First-principles data

a free-standing (001) film of 6 cation layers cut from monoclinic (P21/c) HfO2, 2×1 cell, bare, doped with 2 Al for Hf and 1 O vacancy per 53 Å² cell, dopants in the second cation layer | r2SCAN+rVV10 (remark: this method missed its lab check) | solute segregation energy E_segr from the film's mid-thickness (negative for favourable segregation): -0.350 eV per Al